(100) RbLiWO₄ surface in I4̄, 5.8 Å film by PBEsol -> CBM depth below vacuum 1.67 eV
Sn2SSe3 in P2/m, sheet, 1 layer by r2SCAN+D3(BJ) -> mean nearest-neighbor separation 2.648 Å, vertical height h between the lowest and highest atoms 3.187 Å, unit cell dimension a 3.782 Å, b-axis length 6.541 Å